DFT results

NbP2 (space group C2/m), (010) facet, t_film = 6.5 Å by HSE06 (remark: doubtful: it includes the strain energy of another functional's geometry) → surface energy 2.00 J/m2
Zr3NbN4 (space group R-3m), (11-20) facet, t_film = 4.8 Å by PBEsol → density of states within about 0.2 eV of the Fermi level 0.647 states/eV per atom